Simulation summary

Task: estimate the PBEsol result for Sn$_3$Ge$_7$ in R3m.
Answer: V/N 27 Å³ per atom